Computed values

## tetragonal Co2PtPdCu2 (space group No. 115)
GGA-PBEsol results
average volume per atom: 14.3 Å³ per atom

## orthorhombic Mo2Pd3Au3 (space group No. 59), 2:2 superlattice
GGA-PBEsol results
average volume per atom: 15.5 Å³ per atom

## Hg2CuTi-type Mn2CoGe
MACE-MPA-0 (machine-learned potential) results
average volume per atom: 11.9 Å³ per atom

## zinc-blende GeC (space group No. 216)
GGA-PBEsol results
average volume per atom: 11.9 Å³ per atom

## monoclinic Ti4Ni3Pt3 (space group No. 12), 2:2 superlattice
r²SCAN results
average volume per atom: 14.2 Å³ per atom

## rhombohedral Nb2Cd3Ir3 (space group No. 166), 1:1 superlattice
GGA-PBEsol results
average volume per atom: 16.3 Å³ per atom

## orthorhombic RuRhCo (space group No. 25)
PET-OMat-S (machine-learned potential) results
average volume per atom: 13.0 Å³ per atom

## trigonal Ag4PtAu (space group No. 164), 4:4 superlattice
PET-MAD-S 1.6 (machine-learned potential) results
average volume per atom: 17.0 Å³ per atom